Computed values

formula  space group  case  functional  relative change in volume ΔV/V0 [%]
W₂Mo₂S₃Se₅  P3m1, trigonal  at 8 gigapascals  PBE+D3(BJ)  -9.610